DFT results

B3LYP-D4/C-PCM run on intermediate II of the aqueous-phase acid hydrolysis of Ge–O in Ge(OH)3–OGe(OH)3 (GeO2 cluster) with H3O⁺, 1 further explicit water, etchant at 1 mol/L, associative path; at this point: adduct finished: length of the Ge–O bond to the leaving group = 1.945 Å
B3LYP-D4/C-PCM run on the first transition state in the aqueous cleavage of the Ge-O bond of Ge(OH)3-OSiH3 (a cluster model of SiGe's oxide) by oxalic acid, 3 further explicit waters, etchant at 1 mol/L, associative path; at this point: Ge-O forms finished: length of the Ge–O bond to the leaving group = 1.777 Å, modulus of the imaginary frequency ωi = 70 cm-1, interatomic distance r(Ge-O) for the developing bond = 2.487 Å, attack angle relative to the bond to the leaving group = 178 degrees
ωB97X-D3(BJ) run on protonolysis reaction GeCl(OH)3(g) + H2O(g) → Ge(OH)4(g) + HCl(g) finished: distance between the newly bonded Ge and O atoms in the first product = 1.76 Å, Mayer bond order of the new Ge-O bond in the first product = 1.13, Hirshfeld partial charge on the Ge atom of the first product = 0.64 e, H-Cl bond length in the second product (bond formed by the reaction) = 1.28 Å, Mayer bond order (MBO) of the newly formed H–Cl bond in the second product = 0.99
B3LYP-D4/C-PCM run on second intermediate in the aqueous cleavage of the Ge-O bond of Ge(OH)F2-OSiH3 (a cluster model of SiGe's oxide) by HCl, 3 further explicit waters, etchant at 1 mol/L, its parts already together, associative path; at this point: adduct finished: length of the Ge–O bond to the leaving group = 1.813 Å, Ge–Cl bond distance (new bond) = 2.261 Å, angle subtended at the central atom by the added group and the leaving group = 97 degrees